PET-MAD, by classical dynamics at 300 K predicts that CaSnF$_6$ (R$\bar{3}$, #148) (temperature: 800) has a linear CTE at 300 K (MD, universal potential) of 77.0 ppm/K.

PET-MAD, by classical dynamics at 300 K predicts that VReCo$_2$B$_2$ (Pmn2$_1$, #31) (temperature: 1600) has a linear CTE at 300 K (MD, universal potential) of 8.3 ppm/K.

PET-MAD, by classical dynamics at 300 K predicts that Zr7B10N2 (R-3m) (temperature: 1200) has a linear CTE at 300 K (MD, universal potential) of 7.7 ppm/K.

PET-MAD, by classical dynamics at 300 K predicts that Hf$_2$V$_3$Os (P6$_3$/mmc, #194) (temperature: 1600) has a linear CTE at 300 K (MD, universal potential) of 7.6 ppm/K.

PET-MAD, by classical dynamics at 300 K gives Cs$_4$Cu$_2$PdS$_6$ (C2/m, #12) (temperature: 800) a linear CTE at 300 K (MD, universal potential) of 26.0 ppm/K.

PET-MAD, by classical dynamics at 300 K gives Ca$_4$Pd$_7$Ge$_6$ (Im$\bar{3}$m, #229) (temperature: 1200) a linear CTE at 300 K (MD, universal potential) of 27.3 ppm/K.